fluorinated wurtzite ZnO(0001), with 5.6 bridging F per nm², surface Zn atom (bonded to 3 O and F; 1.3 Å below the surface's top heavy atom; one of 6 alike)
functional: PBEsol ΔSCF on r2SCAN+rVV10 geometries
remark: its lab check passed, but had no case like this; the slab has an unscreened polarization field; the slab's own field lowers the top's lines by roughly 0.2 eV against the substrate's
core-level Zn 2p3/2 binding-energy shift (relative to the substrate's own line): 0.27 eV